Simulation summary

Compound; Symmetry; expt.; Method; Result
Si9O17; No. 144; -; r2SCAN meta-GGA; "holes' least distance to the next band, among the states near their edge 2.68 eV; hole mass in the lightest direction 0.58 mₑ; distance from the holes' edge to the other spin's 0.00 eV; holes' distance to the next band at their edge 2.82 eV"
ordered Ge0.6875Si0.3125O2; No. 65; -; r2SCAN meta-GGA; "holes' least distance to the next band, among the states near their edge 0.34 eV; hole mass in the lightest direction 1.37 mₑ; holes' distance to the next band at their edge 0.39 eV"
TiBiNaO4; No. 29; -; r2SCAN+rVV10; "holes' least distance to the next band, among the states near their edge 0.00 eV; hole mass in the lightest direction 0.73 mₑ; distance from the holes' edge to the other spin's 0.00 eV; holes' distance to the next band at their edge 0.00 eV"
Mg35Mn4GeO40; C2/m; -; r2SCAN+U; "holes' least distance to the next band, among the states near their edge 0.00 eV; distance from the holes' edge to the other spin's 0.00 eV"
14H-SiC; P3m1; SiC (6H, P63mc): hole mass = 1 m_e (p-type, Hall measurements); r2SCAN meta-GGA; "holes' least distance to the next band, among the states near their edge 0.00 eV; hole mass in the lightest direction 1.18 mₑ; hole mass in the heaviest direction 2.89 mₑ; distance from the holes' edge to the other spin's 0.00 eV; holes' distance to the next band at their edge 0.00 eV"